Experiment gives BaO (cubic, Fm-3m) at ambient pressure a refractive index of 1.9841 (single crystal, at 589 nm, 298 K). Experiment gives BaO (rocksalt, Fm-3m) at ambient pressure an electronic permittivity of 3.83. With DFT-r2SCAN, we obtain for rock-salt BaO in #225 (P = 4 GPa) an average high-frequency dielectric constant of 3.921, a directionally averaged long-wavelength refractive index of 1.980 and a Δn (ne − no) of 0.000.